Simulation summary

1. SiCl2 adsorbed on bare monoclinic HfO2(-111), coverage 0.76 per nm², intact: r²SCAN+rVV10 (remark: a bond of the surface opens) shortest adsorbate–surface Cl–Hf distance 3.06 Å, shortest adsorbate–surface Si–O distance 1.58 Å, largest Δd(Si-Cl) on adsorption -0.050 Å